Simulation summary

Q: What does r²SCAN give for an In atom (bonded to 6 O; 3.92 Å from the defect) at interstitial H (charge -1; as H on metal; nearest metals Zn at 1.8 Å, In at 1.8 Å, In at 2.7 Å, Zn at 3.3 Å and Zn at 3.3 Å) in amorphous In-Ga-Zn oxide (In:Ga:Zn = 3:2:1) (remark: not checked against measurements; a learned potential made the glass; usually not the lowest form at this charge; without the cell's charged background, about 0.2 eV higher per unit of positive charge; with the core hole its sign may differ)?
A: The initial-state In 1s binding-energy shift (relative to its element's mean in the defect-free film) is -0.16 eV and the initial-state In 1s binding-energy shift (relative to the same atom without the defect) is -0.12 eV.

Q: What does r²SCAN give for an In atom (with a share of the trapped electrons; neighbours O at 2.08, 2.14, 2.31 and 2.39 Å; nearest metal Zn at 2.51 Å; 3.5 Å from the defect) at interstitial H (charge -1; as a hydroxyl; nearest metals Zn at 2.5 Å, In at 2.6 Å, In at 2.8 Å, Zn at 2.8 Å and In at 3.5 Å) in In-Zn-O in the amorphous phase (In:Zn at. ratio 1:1) (remark: not checked against measurements; a learned potential made the glass; it may ionize in a larger cell; metals trap two of the electrons, and in HSE06 such forms are almost never as stable as charge +1; includes a lasting rearrangement of the glass; without the cell's charged background, about 0.2 eV higher per unit of positive charge; with the core hole its sign may differ)?
A: The initial-state In 1s binding-energy shift (relative to its element's mean in the defect-free film) is 0.09 eV and the initial-state In 1s binding-energy shift (relative to the same atom without the defect) is 0.05 eV.

Task: estimate the r²SCAN result for an In atom (bonded to 5 O; 2.45 Å from the defect) at an O vacancy (charge 0; the missing O was bonded to 4 In; nearest metals In at 1.8 Å, In at 2.0 Å, In at 2.4 Å, In at 2.7 Å and In at 3.6 Å) in amorphous In-Ga-Zn oxide (In:Ga:Zn = 4:1:1) (remark: not checked against measurements; a learned potential made the glass; it may ionize in a larger cell; with the core hole its sign may differ).
Answer: initial-state In 1s binding-energy shift (relative to its element's mean in the defect-free film) 0.18 eV and initial-state In 1s binding-energy shift (relative to the same atom without the defect) 0.32 eV

Task: estimate the r²SCAN result for an In atom (bonded to 5 O and 1 H; to 6 O without the defect; 2.00 Å from the defect) at an O vacancy with one H 2.8 Å away (charge -1; as H on metal; the missing O was bonded to 2 In and 1 Zn; the metals nearest to the vacant site are In at 1.8 Å, Zn at 1.9 Å, In at 2.5 Å, Zn at 2.7 Å and In at 3.6 Å) in In-Zn-O in the amorphous phase (In:Zn at. ratio 5:1) (remark: not checked against measurements; a learned potential made the glass; it may ionize in a larger cell; metals trap two of the electrons, and in HSE06 such forms are almost never as stable as charge +1; without the cell's charged background, about 0.2 eV higher per unit of positive charge; with the core hole its sign may differ).
Answer: initial-state In 1s binding-energy shift (relative to its element's mean in the defect-free film) -0.07 eV and initial-state In 1s binding-energy shift (relative to the same atom without the defect) 0.03 eV

Q: What does r²SCAN give for an In atom (bonded to 6 O; to 5 O without the defect; 3.36 Å from the defect) at interstitial H (charge -1; as H on metal; nearest metals Ga at 1.5 Å, Ga at 2.8 Å, Ga at 3.0 Å, Ga at 3.3 Å and In at 3.4 Å) in In-Ga-O in the amorphous phase (In:Ga at. ratio 1:2) (remark: not checked against measurements; a learned potential made the glass; usually not the lowest form at this charge; without the cell's charged background, about 0.2 eV higher per unit of positive charge; with the core hole its sign may differ)?
A: The initial-state In 1s binding-energy shift (relative to its element's mean in the defect-free film) is 0.17 eV and the initial-state In 1s binding-energy shift (relative to the same atom without the defect) is -0.23 eV.

Task: estimate the r²SCAN result for an In atom (bonded to 6 O; 3.08 Å from the defect) at interstitial H (charge +1; as a hydroxyl; nearest metals In at 2.7 Å, In at 2.8 Å, Zn at 2.8 Å, In at 2.9 Å and In at 3.1 Å) in In-Zn-O in the amorphous phase (In:Zn at. ratio 2:1) (remark: not checked against measurements; a learned potential made the glass; without the cell's charged background, about 0.2 eV higher per unit of positive charge; with the core hole its sign may differ).
Answer: initial-state In 1s binding-energy shift (relative to its element's mean in the defect-free film) 0.24 eV and initial-state In 1s binding-energy shift (relative to the same atom without the defect) 0.20 eV

Q: What does r²SCAN give for an In atom (bonded to 6 O; 2.87 Å from the defect) at interstitial H (charge +1; as a hydroxyl; nearest metals Ga at 2.3 Å, Ga at 2.4 Å, Ga at 2.7 Å, Ga at 2.8 Å and In at 2.9 Å) in In-Ga-O in the amorphous phase (In:Ga at. ratio 1:1) (remark: not checked against measurements; a learned potential made the glass; without the cell's charged background, about 0.2 eV higher per unit of positive charge; with the core hole its sign may differ)?
A: The initial-state In 1s binding-energy shift (relative to its element's mean in the defect-free film) is 0.34 eV and the initial-state In 1s binding-energy shift (relative to the same atom without the defect) is 0.13 eV.

Task: estimate the r²SCAN result for an In atom (bonded to 7 O; 3.86 Å from the defect) at interstitial H (charge +1; as a hydroxyl; nearest metals Zn at 2.2 Å, In at 2.5 Å, Zn at 2.5 Å, In at 2.5 Å and In at 2.6 Å) in amorphous InGaZnO_x (In/Ga/Zn molar ratio 5/1/6) (remark: not checked against measurements; a learned potential made the glass; without the cell's charged background, about 0.2 eV higher per unit of positive charge; with the core hole its sign may differ).
Answer: initial-state In 1s binding-energy shift (relative to its element's mean in the defect-free film) 0.45 eV and initial-state In 1s binding-energy shift (relative to the same atom without the defect) 0.01 eV

Q: What does r²SCAN give for an In atom (with a share of the trapped electrons; neighbours O at 2.06, 2.15, 2.28 and 2.52 Å; nearest metal In at 2.83 Å; 3.98 Å from the defect) at interstitial H (charge -1; as a hydroxyl; nearest metals In at 2.6 Å, In at 2.7 Å, In at 2.9 Å, In at 3.2 Å and In at 3.2 Å) in amorphous In2O3 (remark: not checked against measurements; a learned potential made the glass; metals trap two of the electrons, and in HSE06 such forms are almost never as stable as charge +1; includes a lasting rearrangement of the glass; without the cell's charged background, about 0.2 eV higher per unit of positive charge; with the core hole its sign may differ)?
A: The initial-state In 1s binding-energy shift (relative to its element's mean in the defect-free film) is 0.46 eV and the initial-state In 1s binding-energy shift (relative to the same atom without the defect) is 0.35 eV.

Task: estimate the r²SCAN result for an In atom (bonded to 6 O; to 5 O without the defect; 1.97 Å from the defect) at an O vacancy (charge +2; the missing O was bonded to 2 In and 2 Zn; nearest metals In at 2.0 Å, In at 2.2 Å, Zn at 2.6 Å, Zn at 2.9 Å and Zn at 3.1 Å) in amorphous In-Ga-Zn oxide (In:Ga:Zn = 3:1:1) (remark: not checked against measurements; a learned potential made the glass; includes a lasting rearrangement of the glass; without the cell's charged background, about 0.2 eV higher per unit of positive charge; with the core hole its sign may differ).
Answer: initial-state In 1s binding-energy shift (relative to its element's mean in the defect-free film) 0.70 eV and initial-state In 1s binding-energy shift (relative to the same atom without the defect) 0.32 eV

Q: What does r²SCAN give for an In atom (neighbours O at 2.11, 2.17, 2.23, 2.26, 2.38 and 2.61 Å; H at 1.86 Å; nearest metal Ga at 3.00 Å; 1.86 Å from the defect) at an O vacancy with one H 2.6 Å away (charge -1; as H on metal; the missing O was bonded to 2 In and 1 Ga; the metals nearest to the vacant site are In at 1.4 Å, In at 1.9 Å, Ga at 2.2 Å, In at 3.4 Å and In at 3.4 Å) in In-Ga-O in the amorphous phase (In:Ga at. ratio 2:1) (remark: not checked against measurements; a learned potential made the glass; metals trap two of the electrons, and in HSE06 such forms are almost never as stable as charge +1; without the cell's charged background, about 0.2 eV higher per unit of positive charge; with the core hole its sign may differ)?
A: The initial-state In 1s binding-energy shift (relative to its element's mean in the defect-free film) is -0.24 eV and the initial-state In 1s binding-energy shift (relative to the same atom without the defect) is 0.05 eV.

Task: estimate the r²SCAN result for an In atom (bonded to 6 O; 3.56 Å from the defect) at an O vacancy holding one H (charge -1; as H on metal; the missing O was bonded to 4 Zn; nearest metals Zn at 1.8 Å, Zn at 1.8 Å, Zn at 2.0 Å, Zn at 2.1 Å and Zn at 2.9 Å) in In-Zn-O in the amorphous phase (In:Zn at. ratio 1:2) (remark: not checked against measurements; a learned potential made the glass; it may ionize in a larger cell; metals trap two of the electrons, and in HSE06 such forms are almost never as stable as charge +1; without the cell's charged background, about 0.2 eV higher per unit of positive charge; with the core hole its sign may differ).
Answer: initial-state In 1s binding-energy shift (relative to its element's mean in the defect-free film) 0.10 eV and initial-state In 1s binding-energy shift (relative to the same atom without the defect) 0.04 eV

Q: What does r²SCAN give for an In atom (bonded to 6 O; 3.97 Å from the defect) at interstitial H (charge -1; as H on metal; nearest metals Zn at 1.7 Å, Ga at 1.8 Å, In at 2.6 Å, Ga at 3.0 Å and Zn at 3.0 Å) in amorphous InGaZnO_x (In/Ga/Zn molar ratio 2/1/3) (remark: not checked against measurements; a learned potential made the glass; usually not the lowest form at this charge; without the cell's charged background, about 0.2 eV higher per unit of positive charge; with the core hole its sign may differ)?
A: The initial-state In 1s binding-energy shift (relative to its element's mean in the defect-free film) is -0.03 eV and the initial-state In 1s binding-energy shift (relative to the same atom without the defect) is -0.11 eV.

Task: estimate the r²SCAN result for an In atom (with a share of the trapped electrons; neighbours O at 2.19, 2.25, 2.25, 2.31 and 2.32 Å; nearest metal In at 2.85 Å; 3.73 Å from the defect) at an O vacancy holding one H (charge -1; as H on metal; the missing O was bonded to 1 In and 2 Ga; nearest metals Ga at 1.9 Å, Ga at 2.0 Å, In at 2.3 Å, In at 3.0 Å and Zn at 3.5 Å) in amorphous In-Ga-Zn oxide (In:Ga:Zn = 2:1:1) (remark: not checked against measurements; a learned potential made the glass; it may ionize in a larger cell; metals trap two of the electrons, and in HSE06 such forms are almost never as stable as charge +1; without the cell's charged background, about 0.2 eV higher per unit of positive charge; with the core hole its sign may differ).
Answer: initial-state In 1s binding-energy shift (relative to its element's mean in the defect-free film) 0.12 eV and initial-state In 1s binding-energy shift (relative to the same atom without the defect) -0.31 eV